DFT results

With DFT-HSE06, we obtain for the N-Al pair (N_{O}–Al_{Y}) in cubic Y2O3 in Ia-3 (charge 0, spin 1/2, on the Y site with 6 O at a mean 2.28 Å, about C1 symmetry, nucleus: Y with 5 O at 2.17 to 2.36 Å and 1 N at 2.56 Å, 2.56 Å from the atom with the most spin) (remark: the isotropic part lacks core polarization) a smallest-magnitude principal component of A(⁸⁹Y) of -8.80 MHz, a ⁸⁹Y principal hyperfine coupling constant (intermediate in magnitude) of -8.85 MHz and a ⁸⁹Y hyperfine A-tensor eigenvalue of largest magnitude of -20.0 MHz.